| crystal | symmetry | case | method | result |
|---|---|---|---|---|
| Mo2Si3C5 | R3m | - | vdW-DF3-opt1 | density of states within about 0.2 eV of the Fermi level 0.346 states/eV per atom |
| Sc2B | R-3m, #166 | keeping the Y2B lattice | PBEsol+U | density of states within about 0.2 eV of the Fermi level 1.028 states/eV per atom; mean Fermi velocity 1.969 10⁵ m/s |
| TiTaZn2 | P4/mmm, #123 | - | r2SCAN | density of states within about 0.2 eV of the Fermi level 0.425 states/eV per atom; mean Fermi velocity 5.841 10⁵ m/s; spin polarisation near the Fermi level 8.34 %; largest spin moment on one atom 0.841 μB |
| NiRu2 | P-3m1, #164 | - | HSE06 | density of states within about 0.2 eV of the Fermi level 0.965 states/eV per atom; mean Fermi velocity 5.181 10⁵ m/s |